DFT results

r2SCAN+rVV10 predicts that SiMe3Cl adsorbed on Si(100)-(2×1), with one H on each dimer atom (undissociated, 0.85 molecules/nm²) has a closest-contact distance between adsorbate H and surface H atoms not bonded to each other of 2.35 Å.